## a-SiO2 (4.1 OH/nm²), reaction O-H* + SiMe2Cl2 → O-SiMe2Cl* + HCl (first ligand exchange), slab area 1.45 nm² per cell
r2SCAN+rVV10 results
remark: one patch of a glass that a learned potential made; so low a frequency is only rough
lower bound on the imaginary frequency of the transition state: 98 cm⁻¹